{"compound": "amorphous InGaZnO4 with a low mass density of 5.24 g cm⁻³", "system": "O atom (bonded to 2 In, 1 Ga and 1 Zn; 3.32 Å from the defect) at interstitial H (charge -1; as a hydroxyl; nearest metals Ga at 2.5 Å, In at 2.6 Å, In at 2.8 Å, In at 2.8 Å and In at 3.1 Å)", "method": "DFT (r2SCAN)", "remark": "such values missed their lab check; a learned potential made the glass; metals trap two of the electrons, and in HSE06 such forms are almost never as stable as charge +1", "quadrupole coupling C_Q of ¹⁷O [MHz]": 4.37, "field-gradient asymmetry η": 0.49}